{"compound": "AlB3N4", "space_group": "Cm", "system": "+1.6% uniaxial strain along [100]", "method": "rev-vdW-DF2", "E_strained − E_unstrained [meV atom⁻¹]": 1.243, "σ (uniaxial, tension positive) [GPa]": 2.939}
{"compound": "Y2CrN", "space_group": "#166", "system": "(0001) plane strained biaxially by +3%", "method": "DFT-r2SCAN", "remark": "doubtful", "E_strained − E_unstrained [meV atom⁻¹]": 19.98}
{"compound": "LaCuSnS3", "space_group": "#11", "method": "DFT-r2SCAN", "remark": "doubtful: it relaxed to a cell whose proportions differ from the given one's by over 8%", "polycrystalline transverse sound velocity [km/s]": 1.873, "Θ_D (elastic) [K]": 213.7}
{"compound": "HfNb2N", "space_group": "#129", "method": "MACE-MPA-0 (machine-learned potential)", "elastic stiffness constant C44 [GPa]": 20.06, "Hill-averaged Poisson ratio": 0.401, "longitudinal sound velocity v_l (polycrystalline) [km/s]": 5.119, "polycrystalline transverse sound velocity [km/s]": 2.085, "Θ_D (elastic) [K]": 284.3}